| formula | symmetry | system | theory | remark | result |
|---|---|---|---|---|---|
| amorphous In-Ga oxide (In:Ga = 1:2) | - | O atom (bonded to 1 In and 2 Ga at 1.84 to 2.11 Å) (the higher in coupling of 2 such), defect-free, quenched sample 7 | LAK on r²SCAN geometries | such values missed their lab check; a learned potential made the glass | oxygen-17 quadrupolar coupling C_Q 3.74 MHz |
| amorphous In-Zn oxide (In:Zn = 5:1) | - | Zn atom (bonded to 4 O; 2.91 Å from the defect) at interstitial H (charge +1; as a hydroxyl; nearest metals In at 2.5 Å, In at 2.6 Å, In at 2.7 Å, In at 2.8 Å and Zn at 2.9 Å) | DFT-r2SCAN | such values missed their lab check; a learned potential made the glass | C_Q (e²qQ/h) of ⁶⁷Zn -22.8 MHz; quadrupolar asymmetry parameter ηQ 0.81 |
| Hf/C co-substituted B1-Al0.75Sc0.25N (Hf on 2.08% of cation sites, C on 2.08% of anion sites) | - | cell and ions relaxed to zero stress, single Al35Sc12HfCN47 SQS cell | r²SCAN+rVV10 | - | mean Bader charge on Al atoms 2.53 e; mean Bader charge on Sc atoms 1.89 e; mean Bader charge on Hf atoms 2.33 e; mean Bader charge on N atoms -2.36 e; mean Bader charge on C atoms -2.61 e |
| P_Si close to the Si4O5N2–Si(001) interface | - | a-Si4O5N2 side, 1.6 Å from interface 2, local coordination 1 N + 3 O | DFT-r2SCAN | one site in one model; includes a wider rearrangement of the stack; the same calculation in HSE06 missed its lab check | U_eff = E(q+1) + E(q−1) − 2E(q) at q = 0 0.01 eV |
| orthorhombic NiSi | Pnma | randomly distributed Cl_Si substitutional defects, concentration 6% on the silicon sublattice, 3.1 per 100 sites overall | DFT-PBEsol | - | g(EF), electronic density of states per atom at the Fermi level 0.33 states/(eV atom) |
| MoN | Pnma | interstitial P, P takes a site of N and pushes that atom out, under 1 bar of P2, if no compound forms | PBEsol on rescaled r²SCAN geometries | not checked against measurements; the defect's cell may have distorted, which slightly raises its energy; the small cell strains the interstitial, raising its energy | log₁₀ ceq (dissolved P atoms per host atom, T = 100 °C) -52.7; log₁₀ ceq (dissolved P atoms per host atom, T = 400 °C) -31.5; log₁₀ ceq (dissolved P atoms per host atom, T = 800 °C) -21.6 |
| tetragonal (P4mm) PbZr0.5Ti0.5O3(001) sandwiched between short-circuited Pd(001) electrodes | - | 17 cation planes thick, ending in PbO, ordered alloy, fcc Pd strained to fit the film, single domain, planes counted from the interface that the polarization points away from | r²SCAN+rVV10 | not checked against measurements; an interface reacted | layer-projected DOS at the Fermi energy, cation layer 7 3.2e-06 per eV per cation; layer-projected DOS at the Fermi energy, cation layer 8 2.3e-06 per eV per cation; layer-projected DOS at the Fermi energy, cation layer 9 1.9e-06 per eV per cation; layer-projected DOS at the Fermi energy, cation layer 10 2.7e-06 per eV per cation; layer-projected DOS at the Fermi energy, cation layer 11 1.5e-05 per eV per cation; layer-projected DOS at the Fermi energy, cation layer 12 4.5e-05 per eV per cation |
| bare W(110) substrate | - | ordered monolayer of the carboxylic acid C7H5F9O2 (R-COOH → RCOO* + ½ H2, R = 1H,1H,2H,2H-perfluorohexyl), 2.36 × 10¹⁴ molecules/cm², 1 per cell | optB88-vdW on rev-vdW-DF2 geometries | not checked against measurements; noisy by about 0.05 eV | Φ_bare 5.06 eV |
| non-crystalline In–Ga–Zn oxide with [In]:[Ga]:[Zn] = 1:3:2 | - | O atom (neighbours Ga at 1.84 Å (which has 4 O), Ga at 1.88 Å (4 O), Ga at 1.98 Å (5 O), In at 2.53 Å (6 O); 2.4 Å from the defect) at an O vacancy (charge +2; the missing O was bonded to 1 In, 2 Ga and 1 Zn; nearest metals In at 2.1 Å, Zn at 2.3 Å, Ga at 2.4 Å, Ga at 2.4 Å and In at 2.8 Å) | HSE06 ΔSCF on r²SCAN geometries | not checked against measurements; a learned potential made the glass; without the cell's charged background, about 0.2 eV higher per unit of positive charge | oxygen 1s core-level binding energy minus its mean value in the film without defects 0.83 eV |
| the aqueous cleavage of the Si-O bond of Si(OH)3-OH by H3PO4 | - | 6 further explicit waters, etchant at 1 mol/L, associative path | r²SCAN-D4/SMD//B3LYP-D4 | this method missed its lab check | Gibbs free energy of the product complex relative to the separated reactants at 25 °C 10.8 kJ/mol |
| amorphous In-Ga-Zn oxide (In:Ga:Zn = 3:2:1) | - | O atom (bonded to 4 In; 2.82 Å from the defect) at an O vacancy with two H 2.1 and 4.1 Å away (charge +2; as one H on metal and a hydroxyl; the missing O was bonded to 1 In and 2 Ga; the metals nearest to the vacant site are Ga at 2.4 Å, In at 2.5 Å, Ga at 2.6 Å, In at 3.2 Å and In at 3.3 Å) | DFT-r2SCAN | such values missed their lab check; a learned potential made the glass | oxygen-17 quadrupolar coupling C_Q 3.12 MHz; quadrupolar asymmetry parameter ηQ 0.56 |
| hexagonal AlCTi2 | P63/mmc | Bi replacing C (Bi(C)) | DFT-r2SCAN | - | Bader charge on Bi -0.98 e; Bi site moment, m(Bi) 0 μB; Ω_rel 29.4 Å^3; d_min(Bi-Ti) 2.49 angstrom; d_min(Bi-C) 3.10 angstrom |
| ordered Hf0.5Zr0.5O2 | Pc | complex formed by C replacing O and Sr replacing Hf (C(O)–Sr(Hf)), polar orthorhombic phase, Hf and Zr in alternate (001) planes, charge +1, spin 1/2, on the O site with 2 Hf and 2 Zr at a mean 2.19 Å, about C1 symmetry, nucleus: Zr with 6 O at 2.03 to 2.31 Å and 1 C at 2.28 Å, 2.28 Å from the atom with the most spin | PBEsol on HSE06 geometries | this charge is never the stable one; the isotropic part lacks core polarization | axial hyperfine parameter b of ⁹¹Zr (defined by A∥ = a + 2b) -11.9 MHz |
| amorphous In-Ga-Zn oxide (In:Ga:Zn = 5:1:6) | - | O atom (bonded to 1 In and 3 Zn; 3.27 Å from the defect) at an O vacancy (charge +2; the missing O was bonded to 1 In and 3 Zn; nearest metals Zn at 2.2 Å, In at 2.3 Å, Zn at 2.3 Å, Zn at 2.9 Å and Zn at 3.7 Å) | DFT-r2SCAN | such values missed their lab check; a learned potential made the glass; includes a lasting rearrangement of the glass | oxygen-17 quadrupolar coupling C_Q -2.25 MHz; quadrupolar asymmetry parameter ηQ 0.42 |
| atomic O on the Ru/Si-terminated CsCl-type RuSi(110) surface | - | O adlayer at 9.6 at./nm² (7 at./cell), energetically preferred site of the most weakly held atom, rest of the layer still on the surface | rev-vdW-DF2 | the layer reconstructs the surface, and other reconstructions may be lower; metastable, as a structure with another adatom moved lies lower | perpendicular height of oxygen measured from the outermost atoms of the clean surface 0.75 angstrom; minimum O–Si interatomic distance 1.67 angstrom; minimum O–Ru interatomic distance 2.01 angstrom; r(O···O) to the closest other O in the layer 2.55 angstrom; O Bader charge -1.22 e |
| Rh(PF3)4···OH product complex formed by gas-phase abstraction from RhH(PF3)4 by atomic oxygen | - | on the triplet surface | PW6B95-D3(BJ)//ωB97X-D3(BJ) | not checked against measurements | relative enthalpy at 298 K (vs. separated reactants) -130.6 kJ/mol |